interstitial oxygen near the interface between amorphous Al2O3 and the underlying amorphous InGa3Zn2O8, 2.2 Å into the amorphous InGa3Zn2O8 from interface 1, bonded to 1 Al + 1 In + 1 Zn at charge +2, bonded to 2 Al + 1 Ga + 1 Zn at charge -2 | TASK (remark: one site in one model; one charge is only metastable; the glass itself may hold the carrier; the defect moves or rebonds away from this site; not converged with the cell's size; its depth differs with its charge; the same calculation in HSE06 missed its lab check) | (-1/-2) charge transition level above the a-InGa3Zn2O8 VBM -0.10 eV